| Formula | Space group | Case | Method | Result |
|---|---|---|---|---|
| NiCoSi | P4/nmm | on the lattice of RuCoSi | DFT-PBEsol | bulk elastic modulus 153 GPa |
| CoPd2NiSi4 | Pm | - | LAK | density of electronic states g(E) within roughly 0.4 eV on either side of the Fermi level 0.264 states/eV per atom |